Ti3Si2Ge4 in No. 5 | HISS | density of states within about 0.4 eV of the Fermi level: 0.305 states/eV per atom | energy of mixing from TiSi2 and TiGe2 in the P6222 structure: 19.19 meV/atom
Pt3Ag5 in No. 166, gold replacing silver (Au_Ag) (site 1 of 3), 1 of 20 replaced | LDA | density of states within about 0.4 eV of the Fermi level: 0.453 states/eV per atom
Hf3Ta2NbC6 in P-3m1, neutral Hf vacancy (site 1 of 2), 36-atom cell | HSE12s | density of states within about 0.4 eV of the Fermi level: 0.190 states/eV per atom
Ag3Cu4 in No. 107, zinc replacing copper (Zn_Cu) (site 2 of 4), 12.5% Zn substitution | mBEEF | density of states within about 0.4 eV of the Fermi level: 0.286 states/eV per atom
TiSn3SSe7 in No. 6, arsenic replacing selenium (As_Se) (site 3 of 7), 1 of 14 replaced | rVV10 (remark: doubtful: it relaxed to a cell whose proportions differ from the given one's by over 8%) | density of states within about 0.4 eV of the Fermi level: 0.439 states/eV per atom
ZnV2O4 in No. 160 | PBEsol | density of states within about 0.4 eV of the Fermi level: 0.522 states/eV per atom | spin polarisation near the Fermi level: 84.02 % | largest spin moment on one atom: 1.593 μB; vs expt.: ZnV2O4 (phase not stated): ordered moment 0.8 μB (for V, 4.2 K)
InCuGa2O4 in No. 12, neutral vacant copper site (Va_Cu), 32 atoms/cell | PBEsol | density of states within about 0.4 eV of the Fermi level: 0.125 states/eV per atom
TiIr4Zn2Ga in P4/mmm, Zr substituting for Ti, 1 in 4 | PBEsol | density of states within about 0.4 eV of the Fermi level: 0.208 states/eV per atom